First-principles data

Q: What does DFT-HSE06 give for Ru at an interstitial site in silicon (in its lowest form at each charge) (remark: a charge isn't stable at this strain)?
A: The strain-induced change in formation energy of the defect in charge state -1 with the Fermi level at the valence band maximum, most favourable orientation, (001) biaxial strain of -2% is -126 meV, the strain-induced change in formation energy of the defect in charge state -1 with the Fermi level at the valence band maximum, most favourable orientation, (001) biaxial strain of +2% is -201 meV, the change in defect formation energy at -1% strain under uniaxial stress along [110] for charge state -1, most favorable orientation, Fermi level at the VBM is -94 meV and the change in defect formation energy at +1% strain under uniaxial stress along [110] for charge state -1, most favorable orientation, Fermi level at the VBM is -48 meV.

Task: estimate the DFT-HSE06 result for O on As's site next to interstitial H in zinc-blende GaAs [F-43m] (in its lowest form at each charge) (remark: it may have changed its form).
Answer: formation energy relative to the unstrained crystal at -2% biaxial strain in the (001) plane, most stable orientation, defect charge 0 -223 meV

Q: What does DFT-HSE06 give for H at an interstitial site in zinc-blende ZnS [F$\bar{4}$3m] (in its lowest form at each charge) (remark: it may have changed its form; not checked against measurements)?
A: The strain-induced change in formation energy of the defect in charge state +1 with the Fermi level at the valence band maximum, most favourable orientation, (001) biaxial strain of -2% is 146 meV.

Task: estimate the DFT-HSE06 result for a vacancy on the Si sublattice adjacent to B at the Ge position in zinc-blende Si$_{0.5}$Ge$_{0.5}$ [F$\bar{4}$3m] (an ordered alloy, in its lowest form at each charge) (remark: it may have changed its form; a charge isn't stable at this strain; not checked against measurements).
Answer: strain-induced change in formation energy of the defect in charge state +1 with the Fermi level at the valence band maximum, most favourable orientation, (001) biaxial strain of -2% -307 meV